DFT results

Formula  Space group  System  Method  Volume [Å³ per atom]
CuCoBa2N  P4/mmm, #123  -  DFT (LDA)  21.3
CTe2  P4_2/mnm, #136  -  HSE06+D3  40.4
ordered GaP0.4As0.2Sb0.4  I-4m2, #119  -  PET-OMat-S (machine-learned potential)  24.9
W5AlTa4  P4/mmm, #123  -2.4% isotropic strain within the (100) plane  EAM (force field)  16.5